Formula, System, Functional, Remark, Result
splitting of chemisorbed SiClI3 into adsorbed SiI3 and a chlorine adatom on Si-terminated WSi2(112) with the tetragonal structure, -, harmonic transition-state theory on rev-vdW-DF2, this method missed its lab check on barriers, log10 of the backward rate constant in site⁻¹ s⁻¹ at 300 °C and unit coverages -0.8; log10 of the probability of reaction per surface impingement from the gas at 300 °C 0.0
elementary step SiF2I2* → SiF2I* + I* over the silicon-terminated (021) facet of C49-phase TiSi2 (axis convention a < c < b), -, harmonic transition-state theory on RPBE//rev-vdW-DF2, a pose with a barely broken bond is lower, log10 of the backward rate constant in site⁻¹ s⁻¹ at 300 °C and unit coverages -0.1
splitting of molecularly adsorbed I2 into 2 I adatoms on Al/Rh-terminated RhAl(110), -, harmonic transition-state theory on RPBE//rev-vdW-DF2, "no saddle, as the path falls straight to the products; a reactant or product has no intact minimum", log10 of the backward rate constant in site⁻¹ s⁻¹ at 300 °C and unit coverages 3.0
"Mo((CH3)3CNH2)(NH)(ad) → Mo(NH)(ad) + (CH3)3CNH2(ad) (β-Mo2N(001) slab, Mo/N termination)", -, harmonic transition-state theory on RPBE//rev-vdW-DF2, "the program warned about an electronic state; no saddle, and the path may rise further", log10 of the backward rate constant in site⁻¹ s⁻¹ at 300 °C and unit coverages 9.0
splitting of surface-bound BO into adsorbed boron and oxygen atoms on Si-terminated NbSi2(10-12), -, harmonic transition-state theory on optB88-vdW//rev-vdW-DF2, the same calculation in rev-vdW-DF2 missed its lab check on barriers; the surface itself rearranges, log10 of the backward rate constant in site⁻¹ s⁻¹ at 300 °C and unit coverages 0.7
reaction Mo((CH3)3CN)2(C2H5)Cl* + H* → Mo((CH3)3CN)2Cl* + C2H6* on Mo(110), -, harmonic transition-state theory on r²SCAN+rVV10//rev-vdW-DF2, "the same calculation in rev-vdW-DF2 missed its lab check on barriers; the barrier may be far too high, as the path may not begin at the reactant's lowest pose", log10 of the backward rate constant in site⁻¹ s⁻¹ at 300 °C and unit coverages 4.2
the reaction CHCHCHCHC* → CHCHCH* + CHC* on Si-terminated PtSi(011) (axes b < a < c), -, harmonic transition-state theory on RPBE//rev-vdW-DF2, -, log10 of the backward rate constant in site⁻¹ s⁻¹ at 300 °C and unit coverages 1.4
SiHCl3(ad) → SiHCl2(ad) + Cl(ad) on Ni/Si-terminated NiSi(111) precovered with 2.6 × 10¹⁴ Si atoms/cm², in-plane cell area 1.16 nm², harmonic transition-state theory on RPBE//rev-vdW-DF2, -, log10 of the backward rate constant in site⁻¹ s⁻¹ at 300 °C and unit coverages -6.2; log10 of the probability of reaction per surface impingement from the gas at 300 °C -18.3
reaction Al(Me-amd)(CH3)2* → Al(Me-amd)(CH3)* + CH3* on Ru(0001), "Me-amd: N,N'-dimethylacetamidinate", harmonic transition-state theory on rev-vdW-DF2, this method missed its lab check on barriers, log10 of the backward rate constant in site⁻¹ s⁻¹ at 300 °C and unit coverages 7.0; log10 of the probability of reaction per surface impingement from the gas at 300 °C 0.0
decomposition of surface-bound SiH3OC(CH3)(CHC(CH3)(O)) to adsorbed acetylacetonate and adsorbed SiH3 on nickel (111), acac: acetylacetonate, harmonic transition-state theory on r²SCAN+rVV10//rev-vdW-DF2, "the same calculation in rev-vdW-DF2 missed its lab check on barriers; the path may rise further; it probably has a faster way to split; only an estimate, as no saddle converged", log10 of the backward rate constant in site⁻¹ s⁻¹ at 300 °C and unit coverages -7.9; log10 of the probability of reaction per surface impingement from the gas at 300 °C 0.0
surface reaction MoF6(ad) → MoF5(ad) + F(ad) on the Si termination of tetragonal MoSi2(112) in the presence of preadsorbed Si (16.9 atoms per nm²), in-plane cell area 1.24 nm², harmonic transition-state theory on optB88-vdW//rev-vdW-DF2, "the same calculation in rev-vdW-DF2 missed its lab check on clean surfaces' barriers; the surface itself rearranges; the layer rearranges into a lower form than its reference; an adsorbed state may be short-lived; a ligand has nearly left the adsorbed molecule; the layer has a lower arrangement that the search missed; counts from the reactant's rearranged layer; only an estimate, as no saddle converged; further bonds break past the saddle", log10 of the backward rate constant in site⁻¹ s⁻¹ at 300 °C and unit coverages 7.0
reaction tmeda* → CH3N(CH2)CH2CH2N(CH3)CH3* + H* on Al/Co-terminated CoAl(110), tmeda: tetramethylethylenediamine, harmonic transition-state theory on RPBE//rev-vdW-DF2, -, log10 of the backward rate constant in site⁻¹ s⁻¹ at 300 °C and unit coverages 2.6; log10 of the probability of reaction per surface impingement from the gas at 300 °C -14.8
"dissociation step *cyclo[C(CH2CH3)(SiI)CHCHCHCH] → *EtC5H4 + *SiI on Ni2Si(100) (δ phase, Ni-terminated, axes b < a < c)", -, harmonic transition-state theory on RPBE//rev-vdW-DF2, "a bond is so stretched that an adsorbate may be little more than its pieces; only an estimate, as no saddle converged", log10 of the backward rate constant in site⁻¹ s⁻¹ at 300 °C and unit coverages 3.5
the reaction RhCp(CO)2* → RhCp(CO)* + CO* on Rh(211), -, harmonic transition-state theory on RPBE//rev-vdW-DF2, "a lower path, on which other bonds change too, may exist; the barrier may be far too high, as the path may not begin at the reactant's lowest pose; it probably has a faster way to split", log10 of the backward rate constant in site⁻¹ s⁻¹ at 300 °C and unit coverages 1.6; log10 of the probability of reaction per surface impingement from the gas at 300 °C 0.0
reaction TiCpCl2* + AlH(CH3)2Cl* → Ti(CH3)CpCl2* + AlH(CH3)Cl* on Al-terminated γ-TiAl(110), -, harmonic transition-state theory on optB88-vdW//rev-vdW-DF2, "the same calculation in rev-vdW-DF2 missed its lab check on barriers; the barrier may be far too high, as the path may not begin at the reactant's lowest pose; only an estimate, as no saddle converged; further bonds break past the saddle", log10 of the backward rate constant in site⁻¹ s⁻¹ at 300 °C and unit coverages 4.8
the reaction SiH3OC(CH3)(CHC(CH3)(O))* → acac* + SiH3* on Cu(111), acac: acetylacetonate, harmonic transition-state theory on RPBE//rev-vdW-DF2, it probably has a faster way to split, log10 of the backward rate constant in site⁻¹ s⁻¹ at 300 °C and unit coverages 6.3; log10 of the probability of reaction per surface impingement from the gas at 300 °C -17.4
dissociation of Ti(CH3CH(CH3)O)(NH3)* into Ti(NH3)* and CH3CH(CH3)O* on N/Ti-terminated TiN(100), -, harmonic transition-state theory on rev-vdW-DF2, this method missed its lab check on barriers; a lower minimum than the products' lies just after the saddle, log10 of the backward rate constant in site⁻¹ s⁻¹ at 300 °C and unit coverages 13.1
elementary step SiI3N(C(CH3)(NCH(CH3)2))(CH(CH3)2)* → SiI2N(C(CH3)(NCH(CH3)2))(CH(CH3)2)* + I* over NiSi2(111) with Si termination, -, harmonic transition-state theory on optB88-vdW//rev-vdW-DF2, "the same calculation in rev-vdW-DF2 missed its lab check on barriers; the barrier may be too low, as DFT didn't follow the whole path", log10 of the backward rate constant in site⁻¹ s⁻¹ at 300 °C and unit coverages -1.7; log10 of the probability of reaction per surface impingement from the gas at 300 °C -2.9
WF6* + Si* → WF5* + SiF* step on the (110) surface of W, -, harmonic transition-state theory on RPBE//rev-vdW-DF2, -, log10 of the backward rate constant in site⁻¹ s⁻¹ at 300 °C and unit coverages -9.1
HCOOH* + F* → HCOO* + HF* step on the (111) surface of Ir, -, harmonic transition-state theory on rev-vdW-DF2, this method missed its lab check on barriers, log10 of the backward rate constant in site⁻¹ s⁻¹ at 300 °C and unit coverages 7.2
reaction SiC* → C* + Si* on Si-terminated CoSi2(111), -, harmonic transition-state theory on optB88-vdW//rev-vdW-DF2, the same calculation in rev-vdW-DF2 missed its lab check on barriers; the surface itself rearranges, log10 of the backward rate constant in site⁻¹ s⁻¹ at 300 °C and unit coverages 8.0
the reaction Cu(acac)2* → Cu(acac)* + acac* on Al-terminated θ-CuAl2(001), acac: acetylacetonate, harmonic transition-state theory on r²SCAN+rVV10//rev-vdW-DF2, the same calculation in rev-vdW-DF2 missed its lab check on barriers; the surface itself rearranges; the saddle has no imaginary mode on a rigid slab; it probably has a faster way to split, log10 of the backward rate constant in site⁻¹ s⁻¹ at 300 °C and unit coverages -2.1
reaction Al(CH3CH(CH2)CH3)2(CH3)* → Al(CH3CH(CH2)CH3)2* + CH3* on Al-terminated Al3Ti(110), -, harmonic transition-state theory on RPBE//rev-vdW-DF2, "no saddle, as the path falls straight to the products; further bonds break past the saddle", log10 of the backward rate constant in site⁻¹ s⁻¹ at 300 °C and unit coverages 6.2; log10 of the probability of reaction per surface impingement from the gas at 300 °C -10.8
reaction Sc(cyclo[C(CH2)CHCHCHCH])(MeCp)2* → Sc(MeCp)2* + cyclo[C(CH2)CHCHCHCH]* on Al/Sc-terminated Al3Sc(111), -, harmonic transition-state theory on r²SCAN+rVV10//rev-vdW-DF2, "the same calculation in rev-vdW-DF2 missed its lab check on barriers; the path may rise further; the path may not begin at the reactant's pose; only an estimate, as no saddle converged", log10 of the backward rate constant in site⁻¹ s⁻¹ at 300 °C and unit coverages 5.3
the reaction Co(CO)3(NO)* → Co(CO)2(NO)* + CO* on Co(0001), -, harmonic transition-state theory on r²SCAN+rVV10//rev-vdW-DF2, "the same calculation in rev-vdW-DF2 missed its lab check on barriers; its magnetic state may differ from rev-vdW-DF2's; it probably has a faster way to split; no saddle, as the path falls straight to the products", log10 of the backward rate constant in site⁻¹ s⁻¹ at 300 °C and unit coverages 10.8; log10 of the probability of reaction per surface impingement from the gas at 300 °C 0.0
ligand detachment step on Al3Ta(110) with Al termination (Ta(CH3C(CH2)CH3)Cl4* → TaCl4* + CH3C(CH2)CH3*), -, harmonic transition-state theory on rev-vdW-DF2, this method missed its lab check on barriers; the program warned about an electronic state, log10 of the backward rate constant in site⁻¹ s⁻¹ at 300 °C and unit coverages 0.5
Si3H8* decomposition to SiH3SiH2* + SiH3* on an Si-terminated MnP-type RhSi(011) slab with axes labelled so that b < a < c, -, harmonic transition-state theory on optB88-vdW//rev-vdW-DF2, "the same calculation in rev-vdW-DF2 missed its lab check on barriers; an adsorbate has partly split; it probably has a faster way to split; only an estimate, as no saddle converged", log10 of the backward rate constant in site⁻¹ s⁻¹ at 300 °C and unit coverages -6.9
dissociation of SiH3OC(CH3)(CHC(CH3)(O))* into acac* and SiH3* on Ru/Si-terminated RuSi(110) (CsCl structure), acac: acetylacetonate, harmonic transition-state theory on RPBE//rev-vdW-DF2, it probably has a faster way to split, log10 of the backward rate constant in site⁻¹ s⁻¹ at 300 °C and unit coverages 3.7; log10 of the probability of reaction per surface impingement from the gas at 300 °C -13.3
reaction Ru(dmbd)(CO)3* → Ru(CO)3* + dmbd* on Al-terminated RuAl(100), "dmbd: 2,3-dimethylbutadiene", harmonic transition-state theory on RPBE//rev-vdW-DF2, DFT didn't follow the whole path, log10 of the backward rate constant in site⁻¹ s⁻¹ at 300 °C and unit coverages -16.2; log10 of the probability of reaction per surface impingement from the gas at 300 °C -11.3
the reaction Al(C2H5)3* + IrF6* → Al(C2H5)3F* + IrF5* on Al/Ir-terminated IrAl(110), -, harmonic transition-state theory on RPBE//rev-vdW-DF2, "a bond is so stretched that an adsorbate may be little more than its pieces; the barrier may be far too high, as the path may not begin at the reactant's lowest pose; only an estimate, as no saddle converged", log10 of the backward rate constant in site⁻¹ s⁻¹ at 300 °C and unit coverages -13.7